Simulation summary

harmonic transition-state theory on r2SCAN+rVV10//rev-vdW-DF2 run on the reaction Mo((CH3)3CN)2(N(CH3)2)2* → Mo((CH3)3CN)2(N(CH3)2)* + N(CH3)2* on Mo(321) precovered with 5.4 CH3 per nm², 1.67 nm² cell (remark: the same calculation in rev-vdW-DF2 missed its lab check on clean surfaces' barriers; the barrier may be far too high, as the path may not begin at the reactant's lowest pose; the saddle has no imaginary mode on a rigid slab; the layer rearranges into a higher form than its reference, and a lower one may exist; the search may have missed a lower arrangement of the layer; may be too fast, as any rise to the separated fragments isn't counted) finished: base-10 logarithm of the reaction probability per incident gas molecule at 300 °C, if not blocked by the layer = -0.1
DFT (PBEsol) run on tetragonal tantalum trialuminide (I4/mmm), D0₂₂ structure, hydrostatic tension finished: negative pressure −P at an average linear strain of 12% = 22.9 GPa, negative pressure −P at an average linear strain of 14% = 23.5 GPa, negative pressure −P at an average linear strain of 16% = 23.6 GPa, negative pressure −P at an average linear strain of 18% = 23.3 GPa, negative pressure −P at an average linear strain of 20% = 22.7 GPa
DFT (r2SCAN) run on an extra Al atom in amorphous Ge2As3Se5, Fermi level at mid-gap (remark: not checked against measurements; a learned potential made the glass; the guest binds to a flaw of the glass in some cells) finished: most stable charge state = 1 e
rev-vdW-DF2 run on CH3NC(CH2)NCH2* → CH3NC(CH2)N* + CH2* on the Al/Cu-terminated θ-CuAl2(101) surface (remark: not checked against measurements) finished: reaction energy relative to isolated adsorbed species, without coadsorbate interactions = -0.27 eV
DFT (r2SCAN) run on tetragonal titanium trialuminide (I4/mmm), bromine interstitial, ground-state configuration, Br kicks out Al and occupies its site, 6 Al + 3 Ti neighbours, host Al off lattice sites, Br supplied by HBr with H2 evolved (remark: not checked against measurements) finished: dissolution energy neglecting zero-point vibrations = 5.19 eV, dissolution energy including zero-point vibrational energy = 5.19 eV
DFT (r2SCAN) run on interstitial oxygen near the interface between amorphous Al2O3 and the underlying amorphous InGaZn4O7, 4.4 Å inside a-Al2O3 from interface 1, Al coordination number 3 (q = +2) and 4 (q = -2) (remark: one site in one model; shallow levels aren't counted; the defect moves or rebonds away from this site) finished: thermodynamically stable charge state with E_F at the valence band maximum of amorphous InGaZn4O7 = 0.00 e, thermodynamically stable charge state for E_F at the a-InGaZn4O7 CBM = -2 e
DFT (r2SCAN) run on orthorhombic zirconium disilicide (Cmcm), tungsten atom occupying a silicon lattice site, energetically preferred site among the inequivalent ones (remark: not checked against measurements) finished: defect formation energy of dissolved W, chemical potentials fixed by bulk W and bulk Si = 2.36 eV
DFT (PBEsol) run on hydroxylated (101) face of α-cristobalite SiO2 with 4.9 OH nm⁻² present as single silanols, band of the symmetric C-H stretch of CH3 bonded to N (6 modes per cell) at the reacting site after the step O-H* + HfCp(NMe2)3 → O-Hf(NMe2)3* + CpH, in-plane cell area of 1.6 nm² (remark: such values missed their lab check in r2SCAN+rVV10; the product may have lower forms) finished: mean harmonic wavenumber weighted by IR intensity = 2874 1/cm
optB88-vdW//rev-vdW-DF2 run on bond scission in CHC* yielding C2* + H* on Si-terminated NbSi2(10-12) after adsorption of an additional 11.7 Si atoms nm⁻², in-plane cell area 1.53 nm² (remark: the same calculation in rev-vdW-DF2 missed its lab check on clean surfaces' barriers; the surface itself rearranges; the layer rearranges into a lower form than its reference; the layer has a lower arrangement that the search missed; the barrier may be too high, as the path starts above the reactants' lowest state; a lower path, on which other bonds change too, may exist) finished: reverse E_a relative to isolated adsorbed products = 1.58 eV
DFT (r2SCAN) run on amorphous InZnO_x (In/Zn = 2/1), O atom (bonded to 1 In and 3 Zn; 3.76 Å from the defect) at an O vacancy holding one H (charge +1; as H on metal; the missing O was bonded to 3 In and 1 Zn; nearest metals In at 2.0 Å, Zn at 2.2 Å, In at 2.2 Å, In at 2.7 Å and Zn at 3.3 Å) (remark: not checked against measurements; a learned potential made the glass; without the cell's charged background, about 0.2 eV higher per unit of positive charge; with the core hole its sign may differ) finished: initial-state O 1s core-level shift (CLS) from the mean O binding energy in the defect-free film = 0.29 eV, O 1s BE shift (initial state only, same atom, defective minus pristine) = -0.18 eV
DFT (r2SCAN) run on wurtzite beryllium oxide, tungsten atom occupying a beryllium lattice site finished: nearest-neighbour W–O distance, charge state 0 = 1.98 Å, W displacement from the ideal lattice site, charge state 0 = 0.41 Å, nearest-neighbour W–O distance, charge state -1 = 1.98 Å, W displacement from the ideal lattice site, charge state -1 = 0.55 Å, nearest-neighbour W–O distance, charge state -2 = 1.85 Å, W displacement from the ideal lattice site, charge state -2 = 0.51 Å
TASK on r2SCAN geometries run on ZnSe (F-43m) with 6.25% of the Zn atoms replaced by Na (1.4×10²¹ cm⁻³), periodically repeated neutral dopants, lattice constants fixed at the undoped r2SCAN values, no SOC (remark: not checked against measurements) finished: rigid-band E_V − E_F of the undoped host at the same hole density = 0.228 eV, N(E_F) of the undoped host with rigid bands at the same hole concentration = 9.3e+21 per eV per cm³
a collision-limit estimate on CCSD(T)//PBE0-D3(BJ) run on gas-phase reaction TaF5(PH3) → TaF5 + PH3 (remark: not checked against measurements) finished: log10 of the upper limit to the high-pressure-limit rate constant (s⁻¹) at 200 °C = 10.6, log10 of the upper limit to the high-pressure-limit rate constant (s⁻¹) at 300 °C = 11.6, log10 of the upper limit to the high-pressure-limit rate constant (s⁻¹) at 400 °C = 12.4
r2SCAN+rVV10 run on clean InSb (110) facet, reaction AsH2C(CH3)3(g) → AsHC(CH3)3* + H* (dissociative adsorption; AsHC(CH3)3 goes to the In atom and H to the Sb atom) at two bonded surface atoms (bare In and bare Sb), A = 1.80 nm² per surface cell finished: As-In bond length of the newly formed bond in the product = 2.64 Å, H-Sb bond length of the newly formed bond in the product = 1.71 Å
hybrid DFT (HSE06) run on cubic yttrium oxide, zinc atom occupying an yttrium lattice site, charge -2, spin 1/2, on the Y site with 6 O at a mean 2.28 Å, about C1 symmetry, nucleus: Zn with 3 O at 2.00 to 2.07 Å, part of the defect and with the most spin (remark: this charge is never the stable one; the isotropic part lacks core polarization) finished: smallest-magnitude principal value of the ⁶⁷Zn hyperfine tensor = 291 MHz, middle ⁶⁷Zn A-tensor principal value (ordered by magnitude) = 295 MHz, ⁶⁷Zn principal hyperfine coupling constant (largest in magnitude) = 329 MHz
RPBE on rescaled r2SCAN geometries run on hexagonal ruthenium (P6_3/mmc), cleavage fracture on a (0001) plane decorated with Pd_Ru substitutional defects, Γ_Pd = 3.95 nm⁻² (1 per 4 primitive 2D cells), cell charge q = 0, cleaved between atomic planes spaced by 2.13 Å (remark: not checked against measurements) finished: rigid ΔW_sep per Pd atom (doped minus pure crystal) = -0.93 eV, peak cohesive stress in unrelaxed cleavage, approximated by the stress at r2SCAN's peak-stress opening = 31.7 GPa, relative change in maximum cleavage stress with respect to the pristine crystal, estimated at the separation where the r²SCAN traction peaks = -9.1 %
DFT (r2SCAN) run on trigonal diniobium nitride (P-31m), gallium diffusion via vacancies, on the Nb sublattice, in a pair with one Nb vacancy (remark: this method missed its lab check) finished: activation energy of diffusion at a fixed vacancy concentration = 2.73 eV
binary-encounter-Bethe (BEB) theory on G0W0 levels//ωB97X-D3(BJ) run on gaseous SeH(SiH3), name: hydrido(silyl)selenium (remark: not checked against measurements) finished: electron energy at the peak of the ionisation cross section = 58 eV
HISS run on gallium phosphide, niobium atom occupying a gallium lattice site, total spin moment of 1 μB in the +1 charge state and 2 μB in the 0 charge state (remark: this method missed its lab check) finished: (+/0) charge transition level above the VBM = 0.57 eV, (+/0) charge transition level below the CBM = 1.98 eV
r2SCAN on HSE06 geometries run on monoclinic zirconia, pair made of a vacant oxygen site and an aluminum atom occupying a zirconium lattice site, charge +2, spin 1/2, on the O site with 3 Zr at a mean 2.09 Å, about C1 symmetry, nucleus: Zr with 7 O at 2.04 to 2.28 Å, 4.73 Å from the atom with the most spin (remark: the isotropic part is numerically unsure by about 3 MHz; the isotropic part lacks core polarization; in a test radical the isotropic part was over 25% off the all-electron value) finished: ⁹¹Zr isotropic hyperfine coupling constant = -4.02 MHz
r2SCAN+rVV10 run on parallel bilayer of CdI2-type ZnCl2 sliding from AbC AbC to AbC BcA stacking, site letters run upward through the stack, cations lowercase and anions uppercase (remark: not checked against measurements) finished: interlayer binding energy (in AbC BcA stacking) = 12.74 meV/Å²
RPBE ΔSCF on r2SCAN+rVV10 geometries run on bare C54-phase TiSi2(001), C atom (in C6H18N3Ti; bonded to 3 H and N; 2.9 Å above the adsorbate-free surface's top heavy atom) of reacted TiCp(NMe2)3 (split into C6H18N3Ti (on Si and Ti) and C5H5 (on Ti)), surface coverage 0.64 nm⁻² (remark: its lab check passed, but had no case like this; the thin slab distorts; the surface is metastable, as it has a lower form; other products may be lower) finished: E_B(C 1s) (E_F = 0, calibrated to one experimental line) = 285.97 eV
rev-vdW-DF2//r2SCAN+rVV10 run on pristine p(2×2)-reconstructed Si0.5Ge0.5(100) slab with tilted dimers after Cl adsorption at 4.9 per nm², reaction HCl(g) → Cl(surface) + 1/2 H2(g), surface area of 1.23 nm² per cell (remark: r2SCAN+rVV10 missed its lab check on metals; one random arrangement of the alloy) finished: average reaction energy from zero to this coverage = -1.42 eV
r2SCAN+rVV10 run on GaN(10-10), with one NH2 on each top Ga and one H on each top N, etch step *NH + HBr(g) → Br (held as an anion, near the surface but with no covalent bond to it) + *NH-H (HBr splitting its H-Br bond), 0.99 nm² cell (remark: the saddle covers only a later part of the step; the saddle may be that of another motion; charges from the smooth valence density) finished: net Bader charge on the atoms originating from the gas at the transition state = -0.23 e
r2SCAN on r2SCAN+rVV10 geometries run on bare Si(111) reconstructed 2×2 with adatoms and rest atoms, intact adsorbed pyridine, surface coverage 0.65 nm⁻² (remark: the real surface's full reconstruction is left out) finished: adsorbate-induced VL shift vs. the surface before adsorption = -0.35 eV
optB88-vdW//rev-vdW-DF2 run on reaction AlCpI* → Al(Cp)* + I* on Al/Cu-terminated η2-CuAl(001) (axes b < c < a) (remark: the same calculation in rev-vdW-DF2 missed its lab check; an adsorbate has partly split) finished: activation barrier relative to the adsorbed reactant = 0.26 eV
rev-vdW-DF2 run on CH4(ads) → CH3(ads) + H(ads) on Rh(211) with a preadsorbed CH3 density of 7.5 nm⁻², in-plane cell area 1.07 nm² (remark: not checked against measurements) finished: reaction energy relative to isolated adsorbed species, without coadsorbate interactions = 0.92 eV
DFT (r2SCAN) run on monoclinic hafnium oxide (P2_1/c), pair made of the hydrogen interstitial and a barium atom occupying a hafnium lattice site, net magnetization 1 μB (q = 0), 0 μB (q = -1), metastable geometry for q = -1 (remark: one charge is never the lowest (negative U); such energies were too low in their lab check) finished: vertical photoluminescence energy for electron capture at charge 0 = 2.41 eV
PBEsol on HSE06 geometries run on tetragonal rutile tin dioxide, pair made of a zinc atom occupying a tin lattice site and a niobium atom occupying a tin lattice site, charge +1, spin 1, about C1 symmetry, nucleus: Sn with 6 O at 2.01 to 2.17 Å, 2.17 Å from the atom with the most spin, mean of 2 alike (remark: not a gapped ground state in this method) finished: N↑ − N↓ in the atom's Voronoi cell = -0.006 electrons
rev-vdW-DF2 run on Co_6 cluster on monolayer MoTe2, most stable structure located, not reacted with the substrate (remark: the same calculation in r2SCAN+rVV10 missed its lab check; an atom lies within the surface; a larger cell may hold a lower, longer shape; rests on an intact structure that is metastable against reacting with the surface) finished: formation energy per metal atom (reference: bulk metal) = 1.86 eV, mean adsorption energy per atom relative to free atoms (positive = exothermic) = 3.31 eV
optB86b-vdW run on rhombohedrally stacked bilayer MoGe2N4 (AbBcBbA–BcCaCcB), site letters run upward through the stack, cations lowercase and anions uppercase (remark: not checked against measurements) finished: calculated band-gap energy = 0.9 eV
RPBE//rev-vdW-DF2 run on the reaction CH3CH(CH3)CH(CH3)CH3* → CH3CH(CH3)C(CH3)CH3* + H* on Al/Ru-terminated RuAl(110) (remark: the reactant is unbound in this method, so this means little) finished: activation barrier relative to the adsorbed reactant = 1.27 eV